NiPdSi2 (Pmc2_1), (010) face, 11.9 Å thick by LDA (remark: doubtful: it includes the strain energy of another functional's geometry) → surface energy σ 2.19 J/m²
B4N3P (Cm), (010) face, 6.5 Å thick by GGA-PBEsol → E_vac − E_VBM 5.09 eV